Simulation summary

With r2SCAN, we obtain for the lead tin zinc sulfide Pb2SnZnS4 in Pm, no. 6 (at 4 GPa) an electron effective mass m* of 0.45 m₀.
Calculations on MgCdSc3Ag intermetallic in I4/mmm, no. 139 with HSE06 yield a calculated bandgap energy of 0.00 eV.
With r2SCAN, we obtain for IrRh3Al12 in Imm2 (+1.8% shear strain between [100] and [001]) a mean NN distance of 2.498 Å, a smallest first-neighbour distance of rhodium of 2.442 Å and a longest Rh–neighbour distance in the first coordination sphere of 2.833 Å.
With LDA, we obtain for MgCd4Zn3Te8 in P3m1 a directionally averaged hole effective mass (harmonic mean) of 0.203 m₀.
Calculations on Sr2PtCd3Ga4 intermetallic in P-4m2, no. 115 with PBEsol yield a formation energy per atom of -0.40 eV/atom.
With DD-r2SCANH+SOC, we obtain for Sr2Pb4I11Br in Pm, no. 6 a calculated lowest direct bandgap of 2.724 eV.
Calculations on Cs4Ag2PAs in Amm2, no. 38 with PET-MAD-S 1.6 (machine-learned potential) yield a GH of 8.64 GPa, a Young's modulus (Voigt–Reuss–Hill average) of 22.33 GPa, a Poisson's ratio (Voigt–Reuss–Hill average) of 0.292, a longitudinal wave velocity of the polycrystalline aggregate of 2.443 km s⁻¹, a polycrystalline shear wave velocity of 1.324 km s⁻¹ and an elastic Debye temperature θD of 133.3 K.
Calculations on Y3ZrRh4 intermetallic in P4/mmm, no. 123 ((001) plane strained biaxially by +2%, remaining dimensions unchanged) with PBEsol yield a mean biaxial stress (tension positive) of 5.455 GPa.
With PBE0, we obtain for PbMg2Se2Te in Immm a calculated bandgap energy of 1.68 eV.
Calculations on silicon(IV) oxide in P2_12_12_1, no. 19 (-0.5% biaxial strain parallel to (001)) with MACE-MPA-0 (machine-learned potential) yield a strain energy of 0.116 meV/atom and a mean biaxial stress (tension positive) of -0.248 GPa.
With HSE06, we obtain for Ir2SbAsS2 in P2_1, no. 4 (under +2.25% shear between [100] and [010]) (remark: doubtful) an electron effective mass m* of 0.49 m₀.
With r2SCAN, we obtain for CoCuAl2 intermetallic in I4/mmm, no. 139 a V/N of 12.0 Å^3/atom.
Calculations on the scandium lutetium nitride ScLu5N6 in C2/m, no. 12 with HSE06 yield a calculated bandgap energy of 0.76 eV.
Calculations on Al7P4Sb3 in R3, no. 146 with HSE06 yield a V/N of 23.8 Å^3/atom.
With PBEsol, we obtain for the magnesium gallium aluminum oxide Mg2GaAl3O8 in R3m, no. 160 (+1.2% biaxial strain parallel to (10-10)) an electron effective mass m* of 0.33 m₀.
Calculations on the barium palladium antimonide BaPdSb in P6_3/mmc, no. 194 with PET-OMat-S (machine-learned potential) yield a lowest zone-centre optic mode frequency (negative when imaginary) of 46.54 cm⁻¹.